Calculated properties

r2SCAN predicts that RbLiLa2O4 [Cmcm] has a minimum Li–O interatomic distance of 1.94 angstrom, a minimum La–O interatomic distance of 2.35 angstrom and a minimum Rb–O interatomic distance of 3.11 angstrom.